Computed values

the gas-phase dissociative ionization e⁻ + AlCl(NEtMe) → Al(NEtMe) + Cl⁺ + 2 e⁻ / B2GP-PLYP-D3(BJ)//ωB97X-D3(BJ) (remark: not checked against measurements) / thermochemical threshold energy at 0 K 16.22 eV
gas-phase electron–SiF2(NH2)2 collision process yielding the SiF(NH2)2⁺ fragment ion, a neutral F atom and 2 free electrons / ωB97M-V//ωB97X-D3(BJ) (remark: not checked against measurements) / thermochemical threshold energy at 0 K 13.32 eV
gas-phase dissociative ionization e⁻ + HfBr(NMe2)2 → HfBr(NMe2)⁺ + NMe2 + 2 e⁻ / B2GP-PLYP-D3(BJ)//ωB97X-D3(BJ) (remark: not checked against measurements) / thermochemical threshold energy at 0 K 10.40 eV
NF2 + Cl⁻ channel of DEA to gaseous NF2Cl / r²SCAN-D4//ωB97X-D3(BJ) (remark: not checked against measurements) / thermochemical threshold energy at 0 K -2.13 eV
gas-phase dissociative electron attachment e⁻ + iPrNH2 → iPr⁻ + NH2, parent molecule: isopropylamine / B2GP-PLYP-D3(BJ)//ωB97X-D3(BJ) (remark: not checked against measurements) / thermochemical threshold energy at 0 K 3.84 eV
the gas-phase dissociative ionization e⁻ + WCl4(OH) → WCl4⁺ + OH + 2 e⁻ / r²SCAN-D4//ωB97X-D3(BJ) (remark: not checked against measurements) / thermochemical threshold energy at 0 K 11.56 eV
gas-phase dissociative electron attachment e⁻ + TaCl3(NEtMe) → TaCl2(NEtMe) + Cl⁻ / B2GP-PLYP-D3(BJ)//ωB97X-D3(BJ) (remark: not checked against measurements; a ground state's spin is unsure) / thermochemical threshold energy at 0 K 1.20 eV
gas-phase ion-pair formation e⁻ + AlBr3(py) → AlBr3⁻ + pyridine⁺ + e⁻, py: pyridine / B2GP-PLYP-D3(BJ)//ωB97X-D3(BJ) (remark: not checked against measurements) / thermochemical threshold energy at 0 K 9.40 eV
the gas-phase dissociative electron attachment e⁻ + NbOBr → NbBr + O⁻ / ωB97M-V//ωB97X-D3(BJ) (remark: not checked against measurements) / thermochemical threshold energy at 0 K 5.95 eV
MgH + Cl⁻ channel of DEA to gaseous MgHCl / PBE0-D3(BJ)//ωB97X-D3(BJ) (remark: not checked against measurements) / thermochemical threshold energy at 0 K 1.22 eV
gas-phase dissociative electron attachment e⁻ + 1-C4H8 → CH2CHCH2CH2⁻ + H, parent molecule: 1-butene / CCSD(T)//ωB97X-D3(BJ) (remark: not checked against measurements) / thermochemical threshold energy at 0 K 4.16 eV
gas-phase dissociative electron attachment e⁻ + In(NEtMe)3 → In(NEtMe)2 + NEtMe⁻ / r²SCAN-D4//ωB97X-D3(BJ) (remark: not checked against measurements) / thermochemical threshold energy at 0 K 1.41 eV
gas-phase dissociative ionization e⁻ + WCl5(OMe2) → WCl5 + Me2O⁺ + 2 e⁻ / PBE0-D3(BJ)//ωB97X-D3(BJ) (remark: not checked against measurements) / thermochemical threshold energy at 0 K 10.35 eV
electron-impact fragmentation of CHClBrI gas into the cation CHClBr⁺ and the atomic anion I⁻ / r²SCAN-D4//ωB97X-D3(BJ) (remark: not checked against measurements) / thermochemical threshold energy at 0 K 6.93 eV
gas-phase dissociative ionization e⁻ + MoMe(CO)3 → Mo(CO)3 + CH3⁺ + 2 e⁻ / r²SCAN-D4//ωB97X-D3(BJ) (remark: not checked against measurements) / thermochemical threshold energy at 0 K 11.78 eV
EI fragmentation Fe(C2H4)(CO)4 + e⁻ → [CO]⁺ + Fe(C2H4)(CO)3 + 2e⁻ (gas phase) / r²SCAN-D4//ωB97X-D3(BJ) (remark: not checked against measurements; the double hybrid and the other functionals disagree; a ground state's spin is unsure) / thermochemical threshold energy at 0 K 15.57 eV